Simulation summary

HSE06 on r²SCAN geometries predicts that a Ga atom (bonded to 4 O; 3.70 Å from the defect) at an O vacancy holding two H (charge 0; as two H on metals; the missing O was bonded to 1 In and 2 Ga; nearest metals Ga at 1.8 Å, In at 2.2 Å, Ga at 2.4 Å, Ga at 3.4 Å and Ga at 3.8 Å) in amorphous 2:3:1 indium-gallium-zinc oxide (remark: such values missed their lab check; a learned potential made the glass) has a quadrupole coupling C_Q of ⁷¹Ga of 16.6 MHz. LAK on r²SCAN geometries gives a Ga atom (bonded to 4 O; 3.91 Å from the defect) at an O vacancy holding two H (charge +2; as one H on metal and a hydroxyl; the missing O was bonded to 2 In and 2 Zn; nearest metals In at 2.1 Å, In at 2.1 Å, Zn at 2.2 Å, Zn at 2.5 Å and Ga at 3.4 Å) in a-InGaZnO4 obtained at a quenching rate of 3 K ps⁻¹ (remark: such values missed their lab check; a learned potential made the glass) a quadrupole coupling C_Q of ⁷¹Ga of 12.0 MHz. r²SCAN gives a Ga atom (bonded to 6 O at 1.93 to 2.12 Å) in amorphous ternary oxide containing indium and gallium in a mole ratio of 1 to 2 (defect-free, quenched sample 3) (remark: such values missed their lab check; a learned potential made the glass) a quadrupole coupling C_Q of ⁷¹Ga of -12.9 MHz and a field-gradient asymmetry η of 0.89. r²SCAN gives a Ga atom (bonded to 4 O at 1.81 to 1.87 Å) in amorphous ternary oxide containing indium and gallium in a mole ratio of 1 to 5 (defect-free, quenched sample 4) (remark: such values missed their lab check; a learned potential made the glass) a quadrupole coupling C_Q of ⁷¹Ga of 10.1 MHz and a field-gradient asymmetry η of 0.80. r²SCAN gives a Ga atom (bonded to 4 O at 1.81 to 1.88 Å) (the lower in coupling of 2 such) in amorphous 1:4:1 indium-gallium-zinc oxide (defect-free, quenched sample 4) (remark: such values missed their lab check; a learned potential made the glass) a quadrupole coupling C_Q of ⁷¹Ga of 16.3 MHz and a field-gradient asymmetry η of 0.19. LAK on r²SCAN geometries gives a Ga atom (bonded to 4 O; 3.87 Å from the defect) at interstitial H (charge -1; as H on metal; nearest metals Ga at 1.7 Å, In at 2.0 Å, Ga at 2.6 Å, In at 3.6 Å and Ga at 3.7 Å) in amorphous ternary oxide containing indium and gallium in a mole ratio of 3 to 1 (remark: such values missed their lab check; a learned potential made the glass; usually not the lowest form at this charge) a quadrupole coupling C_Q of ⁷¹Ga of 10.1 MHz. HSE06 on r²SCAN geometries predicts that a Ga atom (bonded to 5 O; 3.63 Å from the defect) at an O vacancy (charge +2; the missing O was bonded to 3 Ga; nearest metals Ga at 2.1 Å, Ga at 2.2 Å, Ga at 3.0 Å, Ga at 3.1 Å and Ga at 3.3 Å) in glassy Ga2O3 (remark: such values missed their lab check; a learned potential made the glass; the sign means little, as η is near 1) has a quadrupole coupling C_Q of ⁷¹Ga of -17.9 MHz. r²SCAN predicts that a Ga atom (neighbours O at 1.81, 1.83 and 1.83 Å; H at 1.62 Å; nearest metal Ga at 2.93 Å; 1.62 Å from the defect) at an O vacancy holding one H (charge +1; as H on metal; the missing O was bonded to 3 Ga; nearest metals Ga at 1.6 Å, Ga at 1.9 Å, Ga at 2.3 Å, Ga at 3.2 Å and Ga at 3.6 Å) in amorphous ternary oxide containing gallium and zinc in a mole ratio of 5 to 1 (remark: such values missed their lab check; a learned potential made the glass; includes a lasting rearrangement of the glass) has a quadrupole coupling C_Q of ⁷¹Ga of -15.6 MHz and a field-gradient asymmetry η of 0.82. r²SCAN gives a Ga atom (bonded to 5 O; to 4 O without the defect; 2.48 Å from the defect) at interstitial H (charge -1; as a hydroxyl; nearest metals Ga at 2.3 Å, Ga at 2.5 Å, In at 2.6 Å, Ga at 2.6 Å and In at 2.9 Å) in amorphous ternary oxide containing indium and gallium in a mole ratio of 1 to 1 (remark: such values missed their lab check; a learned potential made the glass; metals trap two of the electrons, and in HSE06 such forms are almost never as stable as charge +1; includes a lasting rearrangement of the glass) a quadrupole coupling C_Q of ⁷¹Ga of 22.1 MHz and a field-gradient asymmetry η of 0.64. r²SCAN gives a Ga atom (bonded to 4 O; 3.61 Å from the defect) at an O vacancy (charge +2; the missing O was bonded to 2 Ga and 1 Zn; nearest metals Zn at 2.6 Å, Zn at 3.0 Å, Ga at 3.1 Å, Ga at 3.2 Å and Ga at 3.6 Å) in amorphous ternary oxide containing gallium and zinc in a mole ratio of 2 to 1 (remark: such values missed their lab check; a learned potential made the glass; the sign means little, as η is near 1) a quadrupole coupling C_Q of ⁷¹Ga of 9.1 MHz and a field-gradient asymmetry η of 0.91. r²SCAN gives a Ga atom (bonded to 5 O at 1.84 to 2.20 Å) in amorphous ternary oxide containing gallium and zinc in a mole ratio of 1 to 1 (defect-free, quenched sample 6) (remark: such values missed their lab check; a learned potential made the glass) a quadrupole coupling C_Q of ⁷¹Ga of 22.3 MHz and a field-gradient asymmetry η of 0.56. r²SCAN gives a Ga atom (bonded to 4 O; 3.14 Å from the defect) at interstitial H (charge -1; as H on metal; nearest metals Ga at 1.6 Å, Zn at 1.7 Å, Zn at 2.8 Å, Ga at 3.1 Å and Zn at 3.4 Å) in amorphous ternary oxide containing gallium and zinc in a mole ratio of 1 to 2 (remark: such values missed their lab check; a learned potential made the glass; usually not the lowest form at this charge; includes a lasting rearrangement of the glass) a quadrupole coupling C_Q of ⁷¹Ga of 19.5 MHz and a field-gradient asymmetry η of 0.30. HSE06 on r²SCAN geometries predicts that a Ga atom (bonded to 4 O; 2.98 Å from the defect) at interstitial H (charge +1; as a hydroxyl; nearest metals Zn at 2.3 Å, Ga at 2.3 Å, Zn at 2.8 Å, Ga at 2.9 Å and Ga at 3.0 Å) in amorphous 1:3:2 indium-gallium-zinc oxide (remark: such values missed their lab check; a learned potential made the glass; includes a lasting rearrangement of the glass) has a quadrupole coupling C_Q of ⁷¹Ga of 14.4 MHz. r²SCAN gives a Ga atom (with a share of the trapped electrons; neighbours O at 1.82, 1.95 and 2.02 Å; nearest metal Ga at 2.49 Å; 2.31 Å from the defect) at an O vacancy holding one H (charge -1; as H on metal; the missing O was bonded to 2 In and 2 Ga; nearest metals In at 1.9 Å, Ga at 2.1 Å, In at 2.2 Å, Ga at 2.3 Å and Ga at 3.4 Å) in amorphous In-Ga oxide (In:Ga = 2:1) (remark: such values missed their lab check; a learned potential made the glass; it may ionize in a larger cell; metals trap two of the electrons, and in HSE06 such forms are almost never as stable as charge +1; includes a lasting rearrangement of the glass; the sign means little, as η is near 1) a quadrupole coupling C_Q of ⁷¹Ga of 25.6 MHz and a field-gradient asymmetry η of 0.88. HSE06 on r²SCAN geometries gives a Ga atom (bonded to 4 O; 2.66 Å from the defect) at an O vacancy (charge 0; the missing O was bonded to 2 Ga and 2 Zn; nearest metals Ga at 1.5 Å, Zn at 1.6 Å, Zn at 2.3 Å, Ga at 2.7 Å and Ga at 3.5 Å) in amorphous 1:3:6 indium-gallium-zinc oxide (remark: such values missed their lab check; a learned potential made the glass) a quadrupole coupling C_Q of ⁷¹Ga of -34.4 MHz. r²SCAN predicts that a Ga atom (bonded to 5 O; 3.20 Å from the defect) at interstitial H (charge -1; as H on metal; nearest metals In at 1.9 Å, In at 2.2 Å, In at 2.7 Å, In at 2.8 Å and Ga at 2.9 Å) in amorphous 3:2:1 indium-gallium-zinc oxide (remark: such values missed their lab check; a learned potential made the glass; usually not the lowest form at this charge) has a quadrupole coupling C_Q of ⁷¹Ga of 15.3 MHz and a field-gradient asymmetry η of 0.27. r²SCAN predicts that a Ga atom (bonded to 4 O at 1.80 to 1.94 Å) in amorphous 1:2:1 indium-gallium-zinc oxide (defect-free, quenched sample 8) (remark: such values missed their lab check; a learned potential made the glass) has a quadrupole coupling C_Q of ⁷¹Ga of 16.9 MHz and a field-gradient asymmetry η of 0.06. HSE06 on r²SCAN geometries gives a Ga atom (bonded to 4 O at 1.85 to 1.93 Å) in amorphous 4:1:1 indium-gallium-zinc oxide (defect-free, quenched sample 6) (remark: such values missed their lab check; a learned potential made the glass; the sign means little, as η is near 1) a quadrupole coupling C_Q of ⁷¹Ga of 16.5 MHz.